Compound  System  Functional  Remark  Result
fluorinated monoclinic ZrO2(-111), with 18.0 F per nm²  etch step *ZrF5 + HF(g) → *ZrF5-F + H (on 1 O) (HF splitting its H-F bond), 1.33 nm² cell  r2SCAN+rVV10  the surface is metastable, as it has a lower form  Zr-F distance at the transition state (a bond that the reaction forms) 1.99 Å; F-H distance at the transition state (a bond that the reaction breaks) 1.46 Å
(0001) face of beta-Si$_3$N$_4$ carrying 6.0 NH$_2$ and 6.0 NH groups per square nanometer  etch step (*N)2(*NH)Zr(NH2) + HF(g) → (*N)2(*NH)ZrF + NH3(g) (HF replacing NH2; Zr in place of the reacting Si atom; the site also has a dative bond to *NH), supercell cross-section 1.50 nm²  r2SCAN+rVV10  the saddle covers only a later part of the step; the saddle may be that of another motion  Zr-F distance at the transition state (a bond that the reaction forms) 2.01 Å; N-H distance at the transition state (a bond that the reaction forms) 1.02 Å; F-H distance at the transition state (a bond that the reaction breaks) 1.91 Å; Zr-N distance at the transition state (a bond that the reaction breaks) 3.39 Å
α-cristobalite SiO$_2$ cut along the (101) plane and hydroxylated to 4.9 Q³ Si–OH groups per nm²  etch step (*O)2ZrF2 + HF(g) + H2O(g) → (*O)ZrF3···*OH + H2O(g) (HF adding across the Zr-O back bond, with H2O as the proton's relay; once the site has reacted with 1 HF; Zr in place of the reacting Si atom; the site also has a dative bond to *OH), supercell cross-section 1.63 nm²  r2SCAN+rVV10  -  Zr-F distance at the transition state (a bond that the reaction forms) 2.02 Å; O-H distance at the transition state (a bond that the reaction forms, shorter of two) 0.99 Å; O-H distance at the transition state (a bond that the reaction forms, longer of two) 1.36 Å; F-H distance at the transition state (a bond that the reaction breaks) 1.68 Å; O-H distance at the transition state (a bond that the reaction breaks) 1.11 Å